Computed values

Within DD-RSH-CAM, ferroelectric orthorhombic HfO2 (+1% biaxial strain in the (100) plane) is found to have a calculated bandgap of 7.1 eV. In the lab, unstrained HfO2 (phase not stated) shows a band gap of 5.9 eV. Within SevenNet-l3i5 (machine-learned potential), tetragonal LaHg3Al in I4mm is found to have a cell volume per atom of 25 Å³ per atom. rhombohedral Pb2Ge3 in R3m was studied in PET-OMAD-S (machine-learned potential), where its cell volume per atom equals 30 Å³ per atom. PSe2S3F in P1 was studied in BEEF-vdW (remark: doubtful: it relaxed to a cell whose proportions differ from the given one's by over 8%), where its m_e* equals 1.11 m0.